First-principles data

crystal	symmetry	functional	calculated E<sub>g</sub> [eV]
As<sub>3</sub>Ga<sub>5</sub>In<sub>2</sub>N<sub>4</sub>	Cm	DFT-HSE06	0.0